How well do first-principles methods describe O3-NaNiO2 (R-3m)?

### Lattice constant a
| source | value | notes |
|---|---|---|
| PBEsol | 2.953 Å | calculated |
| r2SCAN | 2.945 Å | calculated |
| experiment | 2.96 Å | hexagonal, high-temperature form, above 220 C |

### Lattice constant c
| source | value | notes |
|---|---|---|
| r2SCAN | 15.52 Å | calculated |
| PBEsol | 15.47 Å | calculated |
| experiment | 15.77 Å | hexagonal, high-temperature form, above 220 C |